Formula	Case	Theory	Result
TS2 (In(OH)2(H2O)-OIn(OH)2(H2O) + H2SO4, In–O cleavage, In2O3 cluster model, aq.)	3 further explicit waters, etchant at 1 mol/L, its parts already together, a path on which the metal first binds the new group; at this point: In-O breaks	B3LYP-D4/C-PCM	In(central)–O(leaving) bond length 2.761 Å; unsigned wavenumber of the imaginary mode 102 cm^-1
first transition state for cleavage of the In–O bond in the In2O3 cluster model In(OH)2(H2O)-OIn(OH)2(H2O) by H2PO4⁻ in aqueous solution	3 further explicit waters, etchant at 1 mol/L, a path on which the metal first binds the new group; at this point: In-O forms and H transfer	B3LYP-D4/C-PCM	In(central)–O(leaving) bond length 2.161 Å; unsigned wavenumber of the imaginary mode 63 cm^-1; forming In–O bond distance 2.743 Å; ∠(incoming group···central atom–leaving group) 83 °